Simulation summary

Pd2Al3 (P-3m1, trigonal), cleavage fracture on (01-12) planes, Ni2Al3-type, both surfaces terminated by Pd and Al, cut at an interlayer spacing of 1.93 Å / RPBE on rescaled r2SCAN geometries (remark: not checked against measurements; the indices depend on the axes' setting, which may be turned 180° about c from the usual one) / relaxed work of separation (both faces together, in the 1×1 cell) 2.64 J/m² / rigid work of separation (both faces together, unrelaxed) 2.72 J/m² / peak traction (in rigid separation, estimated at r2SCAN's peak opening) 18.7 GPa